formula & space group & system & method & remark & result \\
\hline
Cd6HgTe7 & R3m & neutral Te-on-Cd antisite (site 5 of 6), 42-atom cell, from the pure elements & DFT-LDA & doubtful: it includes the strain energy of another functional's geometry & defect formation enthalpy ΔHf 1.94 eV \\
MgLaPd2 & R-3m & neutral vacant La site, 64-atom cell, from the pure elements & N12 & doubtful: it includes the strain energy of another functional's geometry & defect formation enthalpy ΔHf 4.11 eV \\
ordered Zr1.5Ti2.5CoAg3 & I4mm & - & EAM (force field) & doubtful: it relaxed to a cell whose proportions differ from the given one's by over 8% & arithmetic mean of the Voigt and Reuss shear moduli 32.30 GPa; Hill Young's modulus EH 88.50 GPa; maximum zone-centre vibrational frequency of the computational cell 281.5 cm^-1; mixing enthalpy with respect to P4/mmm Ti4CoAg3 and P4/mmm Zr4CoAg3 -15.54 meV per atom; Poisson's ratio (Hill) 0.370; polycrystalline longitudinal sound velocity 4.564 km s⁻¹ \\
Zr2FeIn & - & film, in (110) orientation,, about 9 Å thick (on the ordered crystal's own axes), with Sn for the outermost In & DFT (PBEsol) & - & mean distance to the closest neighbouring atom 2.706 Å; distance between the outermost atomic planes 6.839 Å; shortest interatomic distance between a substituted site and the remainder of the film 3.176 Å \\
nickel metasilicate & C2/c & - & DFT (PBEsol) & without LO-TO splitting & ω_max(Γ) 1014 cm^-1 \\
VFePtPd(100) slab & I-4m2 & 3.8 Å film & HSE12s & doubtful & work function Φ 4.28 eV \\
SrVSi2O7 & P2_1/m & In atom occupying a vanadium lattice site, 1 in 4 & r2SCAN meta-GGA & - & net μ_spin per cell 2 μ_B; largest on-site spin moment 0.556 μ_B \\
Y3Pt4Ge4 & C2/m & neutral vacant Pt site, 33-atom cell & r2SCAN meta-GGA & - & density of states N(E) averaged over approximately EF ± 0.4 eV 0.392 states/eV per atom \\
Mg3Zn8Al & R3m & Ge atom occupying an Al lattice site, 1 in 4 & DFT (PBEsol) & - & ΔE_sub 0.13 eV \\
LaRuZn & P-62m & - & r2SCAN meta-GGA & - & average volume per atom 20.0 Å³ per atom \\
Sr2AlBiO6(100) slab & I4/m & 8.3 Å film & HSE06 hybrid DFT & - & electron affinity χ 4.93 eV \\
La3Al2Sn2(010) slab & Immm & 4.6 Å film & HSE06 hybrid DFT & - & work function Φ 3.14 eV \\